compound  space group  system  theory  E<sub>f</sub> [eV]
Mg2SSe  R-3m  neutral Se-on-S antisite, 28-atom cell, from the pure elements  PBE  0.39
TiNbCo4  F-43m  neutral Co vacancy, 24-atom cell, from the pure elements  PET-OMat-S (machine-learned potential)  1.84